TlGaSe$_2$ (thallium gallium diselenide) (I222, no. 23), under uniaxial strain of +3% in the [010] direction, other dimensions fixed by PET-OMat-S (machine-learned potential) => strain energy E$_s$ 2.658 meV per atom, tension-positive uniaxial stress 0.980 GPa
zinc blende Si$_{0.5}$Ge$_{0.5}$ by DFT (PBE) => B$_0$ 74 GPa
Li$_2$SeO$_4$ (lithium selenate) (Cmcm, no. 63), lattice fixed to that of Li$_2$SO$_4$ by DFT (PBE) => hole effective mass (harmonic mean over directions) 1.950 m_e
Ba$_3$GeO$_5$ (I4/mcm, no. 140), (001) biaxial strain, ε = +0.5% by DFT (PBE) => out-of-plane strain normal to (001) -0.486 %
ordered Ga$_{0.5}$Al$_{0.5}$N (Pm, no. 6), (010) biaxial strain, ε = -2.4% by HSE06@PBE => calculated VBM–CBM gap 4.47 eV
BiSbSe$_3$ (R3m, no. 160) by PET-MAD-S 1.6+D3(BJ) (machine-learned potential) => wavenumber of the lowest-lying optical phonon at the Brillouin zone centre (negative if imaginary) 45.62 cm^-1
RuNiGe$_4$ (R$\bar{3}$m, no. 166) by r2SCAN+rVV10 (remark: doubtful: it includes the strain energy of another functional's geometry) => enthalpy of formation -0.08 eV per atom
AcCl$_3$ (actinium trichloride) (P6$_3$/m, no. 176) by DFT (PBEsol) => static ε$_r$ 8.1
C (carbon) (Fd$\bar{3}$m, no. 227) by revTPSS => Poisson's ratio (Voigt–Reuss–Hill average) 0.077, theoretical Vickers hardness (H$_v$, empirical model) 78.57 GPa, longitudinal acoustic velocity (polycrystalline average) 17.92 km/s, transverse sound velocity v$_t$ of the polycrystalline aggregate 12.13 km/s, θ$_D$ from the mean sound velocity 2214 K [experiment: Poisson's ratio = 0.07 (diamond, indenter), Knoop hardness = 7000 kgf/mm² (diamond, 298 K), longitudinal speed of sound = 18.2 km/s (diamond, 298 K), transverse speed of sound = 12.304 km/s (cubic, 0 K), Debye temperature = 1860 K (diamond)]
wurtzite gallium(III) arsenide (P6$_3$mc, no. 186) by DFT (PBEsol) => C$_{33}$ 141.9 GPa, C$_{44}$ 33.49 GPa
Cs$_2$Mg$_3$N$_2$Se (P6/mmm, no. 191) by DFT (PBE) => V/N 33.4 A^3/atom
ordered Cd$_{0.5}$Zn$_{0.5}$Se (P$\bar{4}$m2, no. 115) by DFT (PBE) => energy per atom referenced to the R3m structure -11.20 meV per atom
TiNiSi2 (P4/mmm), +3% biaxial strain in the (001) plane by DFT (PBEsol) => V/N 12.9 A^3/atom
AgCoO2 (R-3m) by PET-OMat-S+D3(BJ) (machine-learned potential) (remark: without LO-TO splitting) => top zone-centre optical mode 673 cm^-1
GeSb2Se4, sheet, +1% biaxial strain in its plane by DFT (LDA) (remark: doubtful) => work function 5.91 eV
Pt$_5$PdGe$_2$Si (Amm2, no. 38) by r2SCAN+rVV10 => electronic density of states near the Fermi level (within about 0.2 eV) 0.214 states/eV per atom
α-zirconium by PBE+SOC => electronic density of states near the Fermi level (within about 0.2 eV) 1.026 states/eV per atom, mean carrier speed at the Fermi energy 3.230 10⁵ m/s
ScTlSe$_2$ (R$\bar{3}$m, no. 166), -3.6% axial strain in the [0001] direction by DFT (r2SCAN) => strain energy E$_s$ 7.794 meV per atom, tension-positive uniaxial stress -2.567 GPa
Pb$_2$TiSnO$_6$ (Amm2, no. 38), applied [001]–[010] shear of +2.25% by PBEsol+U (remark: doubtful) => hole effective mass (harmonic mean over directions) 0.716 m_e
Pb$_2$TiVS$_6$ (Pmm2, no. 25) by DFT (LDA) => V/N 21.2 A^3/atom
LiNaClBr (R3m), -1.5% biaxial strain in the (0001) plane by DFT (PBE) => strain energy E$_s$ 1.560 meV per atom, average of the two in-plane principal stresses (tension taken as positive) -0.775 GPa
PbSn$_3$O$_8$ (Cmmm, no. 65) by MACE-MPA-0 (machine-learned potential) => wavenumber of the lowest-lying optical phonon at the Brillouin zone centre (negative if imaginary) 84.75 cm^-1
Ag$_3$Cu$_4$Al$_3$ (P3m1, no. 156), (0001) biaxial strain, ε = +1.5% by PET-MAD-S 1.6 (machine-learned potential) => V/N 14.7 A^3/atom
HfSe$_2$ (hafnium diselenide) (I$\bar{4}$2d, no. 122) by DFT (PBE) => modulus of rigidity (Hill average) 5.39 GPa, polycrystalline Young's modulus (Hill) 12.86 GPa, C$_{11}$ 13.44 GPa, C$_{12}$ -0.73 GPa, C$_{13}$ 6.38 GPa